Calculated properties

We ran ωB97X-D3(BJ) on the protolytic elimination of HCl from SiCl4 + CH3SH to form SiCl3SCH3 in the gas phase and found that its Si–Cl interatomic distance for the bond that reacts in the first reactant is 2.02 Å, its Mayer bond order of the first reactant's reacting silicon–chlorine bond is 1.25, its Hirshfeld atomic charge on silicon in reactant 1 is 0.34 e, its length of the hydrogen–sulfur bond that reacts in the second reactant is 1.34 Å and its H–S Mayer bond order in the second reactant (reacting bond) is 0.98.
When the encounter complex for gas-phase conversion of CoCl2 and Si2H6 into CoHCl and SiH3SiH2Cl by ligand exchange (2S + 1 = 4) is calculated with ωB97X-D3(BJ), the silicon–chlorine distance for the bond that the reaction forms is 3.36 Å and the Mayer bond order of the new Si–Cl bond made by the reaction is 0.04.
We ran ωB97X-D3(BJ) on the gas-phase abstraction SiHCl3 + GeH3 → SiHCl2 + GeH3Cl and found that its Si–Cl interatomic distance for the bond that reacts in the first reactant is 2.03 Å, its Mayer bond order of the first reactant's reacting silicon–chlorine bond is 1.22 and its Hirshfeld atomic charge on silicon in reactant 1 is 0.35 e.
When the transition state of the gas-phase insertion SiH2Cl2 + SiHCl → SiH2ClSiHCl2 (singlet path) is calculated with ωB97X-D3(BJ), the r(Si–Cl) for the bond being broken is 2.23 Å, the bond order (Mayer) of the Si–Cl bond undergoing cleavage is 0.74, the forming Si-Si bond distance is 2.50 Å, the forming-bond Si-Si bond order (Mayer) is 0.66, the r(Si–Cl) for the bond being formed is 2.32 Å and the Mayer bond order of the forming Si-Cl bond is 0.64.